DFT results

compound  space group  case  theory  remark  net magnetization [μ_B/atom]  expt.
Mn (manganese)  Im-3m, no. 229  -  r2SCAN meta-GGA  not the ground state  1.09  -
ordered VSe1.5Te0.5  -  2D sheet, biaxially strained in plane by -1.2%  GGA-PBEsol  -  0.33  -
Ni2CoMnB2  Fmm2, no. 42  -  GGA-PBE  -  0.48  -
Pt3NiV2Si2  Pm  -  r2SCAN meta-GGA  -  0.49  -
Ni2OS  R-3m, no. 166  -  GGA-PBE  -  0.00  -
CuGaO2 (copper gallium oxide)  P3m1, no. 156  (0001) plane strained biaxially by +1%  LDA+U  -  0.04  -
NiGa2S4  C2/m  +1.5% uniaxial strain along [010], other dimensions held  DFT-LDA  -  0.00  -
CrZr2B2  P4/mbm, no. 127  -  DFT-LDA  not the ground state  0.05  -
FePd  Pm-3m  at 3 GPa  r2SCAN meta-GGA  not the ground state  1.76  FePd (disordered fcc, Fm-3m) at ambient pressure: saturation moment per atom 1.5 μB (298 K, atomically disordered)
Cr2CuAgO4  C2/m, no. 12  shear strain of +6.75% between the [100] and [010] directions  r2SCAN meta-GGA  -  0.75  -
NiO (nickel oxide)  Fm-3m, no. 225  (001) plane strained biaxially by +1.2%  LDA (VWN)  not the ground state; doubtful  0.00  -
Pd3Ni3Mn2N2  P4mm  +1.6% uniaxial strain along [001]  GGA-PBE  -  1.00  -
CsKMoF6  F-43m  -  DFT-LDA  -  0.22  -
CrI2 (chromium(II) iodide)  P21, no. 4  (010) plane strained biaxially by +3%  r²SCAN+D3(BJ)  -  0.00  -
Ni3Cu4MnO8  R-3m, no. 166  -  PBE+U  -  0.44  -
C14 ZrMn2  P63/mmc  -  GGA-PBEsol  -  0.32  -